Simulation summary

- Sc$_2$TiN$_2$ (#71): DFT (LDA) DOS within ~0.2 eV of E$_F$ 0.567 states/eV per atom
- La2Ge2Te (R-3m): AM05 DOS within ~0.2 eV of E$_F$ 0.416 states/eV per atom
- MgGa$_4$ (#87): DFT-PBEsol DOS within ~0.2 eV of E$_F$ 0.418 states/eV per atom, directionally averaged bare plasma frequency 9.419 eV, ω$_p$ (basal plane) 9.285 eV, c-axis Drude plasma frequency 9.682 eV, direction-averaged ρλ 7.343 10⁻¹⁶ Ω m², in-plane ρ$_0$ × λ (⊥ c) 7.340 10⁻¹⁶ Ω m²
- Nb$_6$IrPd (#139): DFT-HSE06 DOS within ~0.2 eV of E$_F$ 0.843 states/eV per atom
- Sr2Al3 (Fdd2), on the lattice of Ca2Al3: DFT-HSE06 DOS within ~0.2 eV of E$_F$ 0.470 states/eV per atom
- Sc3Pt2Au (P4/mmm): optB88-vdW DOS within ~0.2 eV of E$_F$ 0.666 states/eV per atom
- LiMgLaPd$_2$ (#119), uniaxially strained by +1.6% along [100]: LDA (VWN) DOS within ~0.2 eV of E$_F$ 0.489 states/eV per atom
- La$_3$CoSn (#221), -0.8% (111) biaxial strain: DFT-r2SCAN DOS within ~0.2 eV of E$_F$ 0.667 states/eV per atom, elastic strain energy 1.361 meV per atom, ⟨σ$_∥$⟩ (tension positive) -0.922 GPa
- TaC$_2$ (#191), in the unit cell of TaB$_2$: MS1 DOS within ~0.2 eV of E$_F$ 0.450 states/eV per atom, mean Fermi speed 8.323 10⁵ m/s
- Y$_4$RuCo (#97): DFT-PBEsol DOS within ~0.2 eV of E$_F$ 1.163 states/eV per atom, isotropic shear modulus μ (Hill approximation) 13.27 GPa, Young's modulus E in the Hill approximation 37.62 GPa, elastic stiffness constant C$_{11}$ 127.9 GPa, elastic stiffness constant C$_{12}$ 66.13 GPa, elastic stiffness constant C$_{13}$ 45.60 GPa
- Ni$_2$In (#227): BEEF-vdW DOS within ~0.2 eV of E$_F$ 1.350 states/eV per atom, isotropic shear modulus μ (Hill approximation) 27.49 GPa, Young's modulus E in the Hill approximation 76.77 GPa, elastic stiffness constant C$_{11}$ 156.7 GPa, elastic stiffness constant C$_{12}$ 106.6 GPa, elastic stiffness constant C$_{44}$ 29.27 GPa
- rutile chromium(IV) oxide (#136): vdW-DF-C09 (remark: not the ground state) DOS within ~0.2 eV of E$_F$ 0.647 states/eV per atom, maximum local spin moment 1.736 μB
- LaYGaAl (#38): DFT-HSE06 DOS within ~0.2 eV of E$_F$ 0.529 states/eV per atom, mean Fermi speed 2.955 10⁵ m/s, isotropic shear modulus μ (Hill approximation) 35.92 GPa, Young's modulus E in the Hill approximation 88.78 GPa, VRH Poisson's ratio 0.236, polycrystalline P-wave velocity 4.571 km/s
- Zr$_2$Hf$_2$CoIrSi$_4$ (#21): DFT-r2SCAN DOS within ~0.2 eV of E$_F$ 0.514 states/eV per atom, spin polarization near E$_F$ 6.48 %, maximum local spin moment 1.467 μB
- hexagonal close-packed elemental barium, initial structure: hcp: DFT-PBEsol DOS within ~0.2 eV of E$_F$ 1.549 states/eV per atom, isotropic shear modulus μ (Hill approximation) 4.16 GPa, Young's modulus E in the Hill approximation 10.72 GPa, energy relative to the body-centred cubic (bcc) structure 13.48 meV per atom; vs experimental value: Ba (Im-3m): shear modulus 4.84 GPa; Ba (bcc, Im-3m): Young's modulus 12.4 GPa
- Zn$_2$InN (#166): r²SCAN+SOC DOS within ~0.2 eV of E$_F$ 0.232 states/eV per atom, mean Fermi speed 5.904 10⁵ m/s
- MgAuZn$_2$Se$_4$ (#121): r²SCAN+SOC DOS within ~0.2 eV of E$_F$ 0.612 states/eV per atom
- ScNbW$_4$ (#216): mBEEF DOS within ~0.2 eV of E$_F$ 0.387 states/eV per atom
- Co2GaAl (Fm-3m): TPSS DOS within ~0.2 eV of E$_F$ 0.563 states/eV per atom, mean Fermi speed 2.766 10⁵ m/s
- Ag$_5$Sn (#5): DFT (LDA) DOS within ~0.2 eV of E$_F$ 0.283 states/eV per atom
- CaPdAl$_6$ (#123), (001) plane strained biaxially by -2.4%, remaining dimensions unchanged: DFT-HSE06 DOS within ~0.2 eV of E$_F$ 0.247 states/eV per atom, elastic strain energy 13.02 meV per atom, ⟨σ$_∥$⟩ (tension positive) -4.574 GPa
- rock-salt ScSe (Fm-3m), -0.75% biaxial strain in the (110) plane: DFT-PBEsol DOS within ~0.2 eV of E$_F$ 0.583 states/eV per atom, mean Fermi speed 6.725 10⁵ m/s, elastic strain energy 1.136 meV per atom, ⟨σ$_∥$⟩ (tension positive) -1.260 GPa
- FeIr2Rh (I-4m2): LDA (VWN) DOS within ~0.2 eV of E$_F$ 1.157 states/eV per atom, mean Fermi speed 3.442 10⁵ m/s, spin polarization near E$_F$ 1.47 %, maximum local spin moment 2.458 μB
- Zr$_2$BTe (#194): DFT-PBEsol DOS within ~0.2 eV of E$_F$ 0.524 states/eV per atom, isotropic shear modulus μ (Hill approximation) 84.47 GPa, Young's modulus E in the Hill approximation 207.6 GPa, elastic stiffness constant C$_{11}$ 207.1 GPa, elastic stiffness constant C$_{12}$ 76.04 GPa, elastic stiffness constant C$_{13}$ 85.89 GPa
- Zn$_2$LaAs$_2$ (#164): DFT (LDA) DOS within ~0.2 eV of E$_F$ 0.362 states/eV per atom
- ordered HfCuSiAs$_{0.5}$P$_{0.5}$ (#99): HISS+SOC DOS within ~0.2 eV of E$_F$ 0.095 states/eV per atom
- ScRuPtSn (I-4m2): DFT-PBEsol DOS within ~0.2 eV of E$_F$ 0.266 states/eV per atom, mean Fermi speed 7.359 10⁵ m/s, isotropic shear modulus μ (Hill approximation) 84.37 GPa, Young's modulus E in the Hill approximation 219.0 GPa, elastic stiffness constant C$_{11}$ 267.6 GPa, elastic stiffness constant C$_{12}$ 134.7 GPa
- Mo2SSeTe2 (Pm), on the lattice of Ti2SSeTe2: MS-B86bl DOS within ~0.2 eV of E$_F$ 0.433 states/eV per atom
- Heusler NbRu2Ga (Fm-3m), on the lattice of NbRu2Al: AM05+SOC DOS within ~0.2 eV of E$_F$ 0.074 states/eV per atom
- PtTiCu$_2$ (#65): DFT-r2SCAN DOS within ~0.2 eV of E$_F$ 0.518 states/eV per atom, mean Fermi speed 4.083 10⁵ m/s, directionally averaged bare plasma frequency 4.421 eV, direction-averaged ρλ 12.30 10⁻¹⁶ Ω m²
- CsCl-type TiRu: vdW-DF-cx DOS within ~0.2 eV of E$_F$ 0.262 states/eV per atom, mean Fermi speed 6.816 10⁵ m/s
- Ti2W (I4/mmm), +3% biaxial strain in the (001) plane: DFT-HSE06 DOS within ~0.2 eV of E$_F$ 1.205 states/eV per atom, mean Fermi speed 3.094 10⁵ m/s, elastic strain energy 12.51 meV per atom, ⟨σ$_∥$⟩ (tension positive) 4.078 GPa